Calculated properties

At the DFT (r2SCAN) level, LiO2 (space group Immm) shows a TCR at 300 K of 0.37 % per K, a specific electrical resistance at 77 K of 8.2 μΩ·cm, a resistivity of a 8 nm nanowire along the most favorable of the three axes at 300 K of 62 μΩ·cm, a current-weighted MFP at 300 K of 3.5 nm, a transport relaxation time τ_tr (Drude model, 300 K) of 6.8 fs and an electronic thermal conductivity from the Wiedemann–Franz law at 300 K of 12 W/mK.

At the DFT (r2SCAN) level, Ca2AgSi3 (space group Fmmm) shows a TCR at 300 K of 0.38 % per K, a specific electrical resistance at 77 K of 6.3 μΩ·cm, a resistivity of a 8 nm nanowire along the most favorable of the three axes at 300 K of 84 μΩ·cm, a current-weighted MFP at 300 K of 15 nm, a transport relaxation time τ_tr (Drude model, 300 K) of 28 fs and an electronic thermal conductivity from the Wiedemann–Franz law at 300 K of 16 W/mK.

According to DFT (r2SCAN), tetrapalladium sulfide (space group P-421c) has a TCR at 300 K of 0.36 % per K, a specific electrical resistance at 77 K of 10 μΩ·cm, a resistivity of a 8 nm nanowire along the most favorable of the three axes at 300 K of 64 μΩ·cm, a current-weighted MFP at 300 K of 3.8 nm, a transport relaxation time τ_tr (Drude model, 300 K) of 12 fs and an electronic thermal conductivity from the Wiedemann–Franz law at 300 K of 13 W/mK.

According to DFT (r2SCAN), Rh4AlSi3 (space group R3) has a TCR at 300 K of 0.37 % per K, a specific electrical resistance at 77 K of 13 μΩ·cm, a resistivity of a 8 nm nanowire along the most favorable of the three axes at 300 K of 100 μΩ·cm, a current-weighted MFP at 300 K of 1.8 nm, a transport relaxation time τ_tr (Drude model, 300 K) of 5.6 fs and an electronic thermal conductivity from the Wiedemann–Franz law at 300 K of 8.0 W/mK.

According to DFT (r2SCAN), SrIrP (space group P213) has a TCR at 300 K of 0.38 % per K, a specific electrical resistance at 77 K of 5.9 μΩ·cm, a resistivity of a 8 nm nanowire along the most favorable of the three axes at 300 K of 73 μΩ·cm, a current-weighted MFP at 300 K of 9.6 nm, a transport relaxation time τ_tr (Drude model, 300 K) of 18 fs and an electronic thermal conductivity from the Wiedemann–Franz law at 300 K of 18 W/mK.

At the DFT (r2SCAN) level, HfAuGa (space group P-6m2) shows a TCR at 300 K of 0.35 % per K, a specific electrical resistance at 77 K of 11 μΩ·cm, a resistivity of a 8 nm nanowire along the most favorable of the three axes at 300 K of 97 μΩ·cm, a current-weighted MFP at 300 K of 14 nm, a transport relaxation time τ_tr (Drude model, 300 K) of 16 fs and an electronic thermal conductivity from the Wiedemann–Franz law at 300 K of 14 W/mK.

According to DFT (r2SCAN), erbium monosilicide (space group Cmcm) has a TCR at 300 K of 0.38 % per K, a specific electrical resistance at 77 K of 3.0 μΩ·cm, a resistivity of a 8 nm nanowire along the most favorable of the three axes at 300 K of 16 μΩ·cm, a current-weighted MFP at 300 K of 8.5 nm, a transport relaxation time τ_tr (Drude model, 300 K) of 14 fs and an electronic thermal conductivity from the Wiedemann–Franz law at 300 K of 33 W/mK.

At the PBEsol with spin–orbit coupling level, Ni3Sn4 (space group C2/m) shows a TCR at 300 K of 0.36 % per K, a specific electrical resistance at 77 K of 2.2 μΩ·cm, a resistivity of a 8 nm nanowire along the most favorable of the three axes at 300 K of 20 μΩ·cm, a current-weighted MFP at 300 K of 12 nm, a transport relaxation time τ_tr (Drude model, 300 K) of 16 fs and an electronic thermal conductivity from the Wiedemann–Franz law at 300 K of 58 W/mK.

At the DFT (r2SCAN) level, CrB-type ZrAl shows a TCR at 300 K of 0.36 % per K, a specific electrical resistance at 77 K of 4.7 μΩ·cm, a resistivity of a 8 nm nanowire along the most favorable of the three axes at 300 K of 24 μΩ·cm, a current-weighted MFP at 300 K of 5.0 nm, a transport relaxation time τ_tr (Drude model, 300 K) of 8.3 fs and an electronic thermal conductivity from the Wiedemann–Franz law at 300 K of 25 W/mK.

According to PBEsol with spin–orbit coupling, Ba5Al5Pb (space group P-6m2) has a TCR at 300 K of 0.35 % per K, a specific electrical resistance at 77 K of 20 μΩ·cm, a resistivity of a 8 nm nanowire along the most favorable of the three axes at 300 K of 110 μΩ·cm, a current-weighted MFP at 300 K of 5.2 nm, a transport relaxation time τ_tr (Drude model, 300 K) of 10 fs and an electronic thermal conductivity from the Wiedemann–Franz law at 300 K of 7.2 W/mK.

At the DFT (r2SCAN) level, C40 niobium disilicide (space group P6222) shows a TCR at 300 K of 0.41 % per K, a specific electrical resistance at 77 K of 2.5 μΩ·cm, a resistivity of a 8 nm nanowire along the most favorable of the three axes at 300 K of 34 μΩ·cm, a current-weighted MFP at 300 K of 8.1 nm, a transport relaxation time τ_tr (Drude model, 300 K) of 13 fs and an electronic thermal conductivity from the Wiedemann–Franz law at 300 K of 24 W/mK.

According to DFT (r2SCAN), Ga2Ti7O6 (space group C2/m) has a TCR at 300 K of 0.41 % per K, a specific electrical resistance at 77 K of 11 μΩ·cm, a resistivity of a 8 nm nanowire along the most favorable of the three axes at 300 K of 78 μΩ·cm, a current-weighted MFP at 300 K of 3.2 nm, a transport relaxation time τ_tr (Drude model, 300 K) of 12 fs and an electronic thermal conductivity from the Wiedemann–Franz law at 300 K of 6.8 W/mK.